Formula & System & Method & Remark & d$_{min}$(In_molecule–O_surface) [Å] & Precursor In height above the top non-hydrogen atom of the undisturbed layer [Å] & sum of the Bader net atomic charges over the adsorbed molecule [e] \\
\hline
amorphous SiO$_2$ film surface with an areal OH density of 4.1/nm² & trimethylindium adsorbed on a full inhibitor layer of (dimethylamino)trimethylsilane (bound by SiMe3(NMe2) + H* → SiC3H9* + C2H7N; 2.8 per nm²), 1.45 nm² cell & r2SCAN+rVV10 & one patch of a glass that a learned potential made; the slab has a lower form & 3.18 & -0.5 & 0.02 \\